First-principles data

Sc substituting for Al at the Σ3 (112)[1-10] symmetric tilt grain boundary in L12 Al3Sc, substituting for Al 2.4 Å from the boundary plane, one antisite atom per 1.64 nm² | r2SCAN meta-GGA (remark: not checked against measurements) | segregation energy from substitutional solution in the Al₃Sc bulk (negative when the solute is bound): -0.41 eV